Calculated properties

We ran rev-vdW-DF2 on a single Sb atom adsorbed on a suspended 2H-WSe<sub>2</sub> monolayer (remark: such values missed their lab check) and found that its (+1/0) thermodynamic transition level above the valence band edge is 0.09 eV, its (+1/0) thermodynamic transition level below the conduction band edge is 1.51 eV, its ε(+1/0) vs. vacuum is -5.23 eV, its (0/−1) thermodynamic transition level above the valence band edge is 1.45 eV, its (0/−1) thermodynamic transition level below the conduction band edge is 0.14 eV and its ε(0/-1) vs. vacuum is -3.86 eV.

We ran r²SCAN with HSE06 band edges on a Ca-for-C substitution in β-silicon carbide (remark: may be too deep; only probably shallow) and found that its (+1/0) thermodynamic transition level above the valence band edge is 2.18 eV and its (+1/0) thermodynamic transition level below the conduction band edge is 0.05 eV.